DFT results

- Co4NiCu2 (R-3m): DFT (PBEsol) (remark: without LO-TO splitting) maximum zone-center phonon frequency (no LO-TO splitting) 296 cm⁻¹
- TiNbAl6 (C2/m): DFT (PBEsol) (remark: without LO-TO splitting) maximum zone-center phonon frequency (no LO-TO splitting) 354 cm⁻¹
- V3C (Pnma): DFT (PBEsol) (remark: without LO-TO splitting) maximum zone-center phonon frequency (no LO-TO splitting) 642 cm⁻¹
- CdGaAsS (R3m): DFT (PBEsol) (remark: without LO-TO splitting) maximum zone-center phonon frequency (no LO-TO splitting) 309 cm⁻¹
- MgNi6Ga8 (R-3): DFT (PBEsol) (remark: without LO-TO splitting) maximum zone-center phonon frequency (no LO-TO splitting) 363 cm⁻¹
- BaPd2Au4 (I4/mmm): PET-MAD-S 1.6 (machine-learned potential) (remark: without LO-TO splitting) maximum zone-center phonon frequency (no LO-TO splitting) 184 cm⁻¹
- NaLiCuF6 (P312): DFT (PBEsol) (remark: without LO-TO splitting) maximum zone-center phonon frequency (no LO-TO splitting) 559 cm⁻¹
- Hf2Ga2Al (Fdd2): DFT (PBEsol) (remark: without LO-TO splitting) maximum zone-center phonon frequency (no LO-TO splitting) 371 cm⁻¹
- Hf2Ta3 (C2/m): DFT (PBEsol) (remark: without LO-TO splitting) maximum zone-center phonon frequency (no LO-TO splitting) 141 cm⁻¹
- Cd4ZnSeTe4 (I-4m2): Stillinger-Weber (force field) (remark: without LO-TO splitting) maximum zone-center phonon frequency (no LO-TO splitting) 260 cm⁻¹
- MgLaPdSi2 (I-4m2): PET-MAD-S 1.6 (machine-learned potential) (remark: without LO-TO splitting) maximum zone-center phonon frequency (no LO-TO splitting) 386 cm⁻¹
- InGaF6 (R-3): PET-MAD-S 1.6 (machine-learned potential) (remark: without LO-TO splitting) maximum zone-center phonon frequency (no LO-TO splitting) 618 cm⁻¹
- Co4Pd (P-3m1): DFT (r2SCAN) (remark: without LO-TO splitting) maximum zone-center phonon frequency (no LO-TO splitting) 296 cm⁻¹
- TiNbRu3Al (Amm2): PET-MAD-S 1.6 (machine-learned potential) (remark: without LO-TO splitting) maximum zone-center phonon frequency (no LO-TO splitting) 309 cm⁻¹
- Ca2CrNbO6 (P2_1/c): DFT (PBEsol) (remark: not the ground state; without LO-TO splitting) maximum zone-center phonon frequency (no LO-TO splitting) 777 cm⁻¹
- Rb2NiCl5 (I4mm): DFT (PBEsol) (remark: without LO-TO splitting) maximum zone-center phonon frequency (no LO-TO splitting) 361 cm⁻¹
- V2WSi6 (C222): MACE-MPA-0 (machine-learned potential) (remark: without LO-TO splitting) maximum zone-center phonon frequency (no LO-TO splitting) 423 cm⁻¹
- W7Ni6 (R-3m): DFT (PBEsol) (remark: without LO-TO splitting) maximum zone-center phonon frequency (no LO-TO splitting) 391 cm⁻¹
- Ag2CuInSe4 (I-42m): PET-OMAD-S (machine-learned potential) (remark: without LO-TO splitting) maximum zone-center phonon frequency (no LO-TO splitting) 233 cm⁻¹
- TaPtZn2 (P4mm): PET-OMat-S (machine-learned potential) (remark: without LO-TO splitting) maximum zone-center phonon frequency (no LO-TO splitting) 196 cm⁻¹
- NaH2I (P2_1/m): DFT-LDA (remark: without LO-TO splitting) maximum zone-center phonon frequency (no LO-TO splitting) 3953 cm⁻¹
- Ba2GeNAs (P2_1/m): DFT (PBEsol) (remark: without LO-TO splitting) maximum zone-center phonon frequency (no LO-TO splitting) 650 cm⁻¹
- PtSnS (Pca2_1): DFT (PBEsol) (remark: without LO-TO splitting) maximum zone-center phonon frequency (no LO-TO splitting) 329 cm⁻¹
- W5Ag3 (Immm): EAM (force field) (remark: doubtful: it relaxed to a cell whose proportions differ from the given one's by over 8%; without LO-TO splitting) maximum zone-center phonon frequency (no LO-TO splitting) 220 cm⁻¹